Mg$_{2}$Si (magnesium silicide) (space group Fm$\bar{3}$m, No. 225), -0.75% uniaxial strain parallel to [110]
functional: PBEsol on HSE06 bands + spin-orbit coupling
remark: doubtful
300 K mobility of holes averaged over directions perpendicular to the stress: 121.8 cm2/V·s
experiment: unstrained Mg2Si (antifluorite, Fm-3m): hole mobility = 70 cm²/(V s) (298 K)

ordered Ga$_{0.5}$Al$_{0.5}$P$_{0.5}$Sb$_{0.5}$ (space group Pmm2, No. 25), -2.4% uniaxial strain parallel to [010]
functional: PBEsol on HSE06 bands + spin-orbit coupling
remark: doubtful
300 K mobility of holes averaged over directions perpendicular to the stress: 392.6 cm2/V·s